Calculated properties

With r2SCAN, we obtain for TaZrW2C3 (R3m) a ΔEf of -0.28 eV/atom. With RS-DDH, we obtain for MgHg2STe2 (Cm) (at 2 GPa) a calculated band gap of 0.88 eV. Calculations on Hf5Al3 (I4/mcm) with GAM yield an average DOS within approximately ±0.4 eV of the Fermi level of 0.993 states/eV per atom. Calculations on MnGeO2 (Cmc21) (-2% biaxial strain in the (010) plane) with rev-vdW-DF2 (remark: doubtful) yield a hole effective mass (harmonic mean over directions) of 1.671 m0.